First-principles data

Formula, Symmetry, Case, Theory, Remark, Result
Sn₃GeO₈, Cm, -, PBE, -, formation energy -1.40 eV/atom
NiPd, Pm3̄m, -, LDA, doubtful: it includes the strain energy of another functional's geometry, formation energy 0.11 eV/atom
Zn₂MgO₃, P3m1, -3% uniaxial strain parallel to [11̄00], PET-OMAD-S+D3(BJ) (machine-learned potential), -, "energy relative to the unstrained cell 3.566 meV/atom; uniaxial stress, positive in tension -3.171 GPa"
Bi₃Sn₃Th₂, R3̄m, +1.5% uniaxial strain parallel to [0001], PET-OMat-S (machine-learned potential), -, volume 29.3 Å³/atom